tetragonal ordered Hf0.5Zr0.5SiO4 (space group I-4m2, No. 119)
functional: PBEsol
harmonic mean of the directional hole effective masses: 2.323 m_0